DFT results

## reduced-density amorphous InGaZnO₄ (ρ = 4.75 g cm⁻³), Zn atom (bonded to 4 O; 2.79 Å from the defect) at interstitial H (charge -1; as a hydroxyl; nearest metals Zn at 2.6 Å, In at 2.7 Å, Ga at 2.7 Å, Zn at 2.8 Å and Ga at 2.9 Å)
HSE06 on r²SCAN geometries results
remark: such values missed their lab check; a learned potential made the glass; metals trap two of the electrons, and in HSE06 such forms are almost never as stable as charge +1; includes a lasting rearrangement of the glass
⁶⁷Zn quadrupole coupling constant (C_Q): -11.2 MHz